Calculated properties

## CsAsS (C2/m, No. 12)
r2SCAN+rVV10 results
energy above hull: 50 meV/atom
cohesive energy: 3.16 eV/atom
density: 4.10 g/cm³

## HfRhIrGa (I-4m2)
DFT-r2SCAN results
field gradient Vzz (Ga): 0.70 ×10²¹ V/m²
field gradient's asymmetry (Ga): 0.00
quadrupole coupling size (Ga): 2.90 MHz
highest NQR line (Ga): 1.45 MHz

## ScRhAuZn (I-4m2, No. 119)
DFT-r2SCAN results
field gradient Vzz (Sc): -1.13 ×10²¹ V/m²
field gradient's asymmetry (Sc): 0.00
quadrupole coupling size (Sc): 6.00 MHz
highest NQR line (Sc): 1.28 MHz
field gradient Vzz (Rh): 3.01 ×10²¹ V/m²
field gradient's asymmetry (Rh): 0.00

## Ba2ZnSi3 (Fmmm, No. 69)
DFT-r2SCAN results
elastic constant (C44): 41.3 GPa
elastic constant (C55): 49.1 GPa
elastic constant (C66): 40.7 GPa

## DyCl3 (Cmcm)
r2SCAN+rVV10 results
elastic constant (C11): 102 GPa
elastic constant (C12): 17.0 GPa
elastic constant (C13): 38.2 GPa
elastic constant (C22): 29.0 GPa
elastic constant (C23): 10.2 GPa
elastic constant (C33): 90.4 GPa

## CuIn3As2Se2 (P-4m2, No. 115)
HSE06 + spin-orbit coupling results
hole mass in the heaviest direction: 0.67 m_e
hole density of states mass: 0.85 m_e
effective density of valence states at 300 K: 2e+19 per cm³

## TlW2MoO8 (P-3m1, No. 164)
DFT-HSE06 results
calculated band gap: 2.7 eV

## HfRhPtIn (I-4m2)
DFT-r2SCAN results
mean Bader charge (Hf): 1.76 e
mean Bader charge (Rh): -0.87 e
mean Bader charge (Pt): -1.35 e
mean Bader charge (In): 0.46 e